Within r2SCAN+D3(BJ)+SOC, WRe2S5Te in P3m1, trigonal (constrained to the WTa2S5Te lattice) is found to have a DOS within ~0.2 eV of E_F of 0.514 states/eV per atom.
Within PET-OMat-S (machine-learned potential), TiMo3S6Te2 in P3m1, trigonal (remark: doubtful: it includes the strain energy of another functional's geometry) is found to have an E_f of -0.7 eV/atom.